missing O atom near the interface of amorphous HfO$_{2}$ with amorphous InGaZnO$_{4}$, a-HfO$_{2}$ side, 1.8 Å from interface 1, site with 3 Hf nearest neighbors; r²SCAN (remark: one site in one model; shallow levels aren't counted; a lower structure may be missing); stable charge across the gap of amorphous InGaZnO4 2 e
V_O + Cl near the interface of a-SiO$_{2}$ on a-InGaZnO$_{4}$, z = 2.2 Å into amorphous InGaZnO$_{4}$, with z = 0 at interface 1; HISS (remark: one site in one model; shallow levels aren't counted); stable charge across the gap of amorphous InGaZnO4 1 e
Si_Ga + H near the interface of amorphous Al$_{2}$O$_{3}$ on amorphous InGaZnO$_{4}$, z = 2.1 Å into amorphous InGaZnO$_{4}$, with z = 0 at interface 1; HISS (remark: one site in one model; shallow levels aren't counted); stable charge across the gap of amorphous InGaZnO4 2 e